DFT results

Crystal & System & Theory & Remark & Result \\
\hline
CHF$_2$* dissociation to CF$_2$* + H* at the (100) surface of rhodium & - & r2SCAN+rVV10//rev-vdW-DF2 & the same calculation in rev-vdW-DF2 missed its lab check & activation barrier from the adsorbed reactant 0.17 eV \\
the reaction NH3* → NH2* + H* on Mo(321) precovered with 7.2 Br per nm² & 1.11 nm² cell & r2SCAN+rVV10//rev-vdW-DF2 & the same calculation in rev-vdW-DF2 missed its lab check on clean surfaces' barriers & activation barrier from the adsorbed reactant 0.92 eV; reverse activation barrier from the separately adsorbed products 1.87 eV; energy of the transition state less that on the clean surface, both relative to the gas 0.38 eV \\
detachment of acac from SiH$_2$ in SiH$_2$OC(CH$_3$)(CHC(CH$_3$)(O))* on Ir(100), with both fragments remaining adsorbed & acac: acetylacetonate & RPBE//rev-vdW-DF2 & the saddle is mainly another motion than the bond's breaking; further bonds break past the saddle & activation barrier from the adsorbed reactant 0.26 eV \\